HSE gives layered perovskite Pr$_2$Ti$_2$O$_7$ (remark: 4f levels left out) a calculated band gap of 4.5 eV.

r²SCAN gives Sc$_6$OsZn$_5$ (Cmmm, No. 65) a nearest neighbours (Sc–Os) of 2.79 Å and a nearest neighbours (Sc–Zn) of 2.82 Å.

r²SCAN gives Ta$_2$WCr (Fm$\bar{3}$m, No. 225) a mean Bader basin volume (Ta) of 15.5 Å³, a mean Bader basin volume (W) of 20.1 Å³ and a mean Bader basin volume (Cr) of 12.9 Å³.

r²SCAN gives Rh$_3$AgZn$_4$ (P4/mmm, No. 123) an elastic constant (C11) of 288 GPa, an elastic constant (C12) of 88.8 GPa, an elastic constant (C13) of 141 GPa, an elastic constant (C33) of 228 GPa, an elastic constant (C44) of 97.4 GPa and an elastic constant (C66) of 50.1 GPa.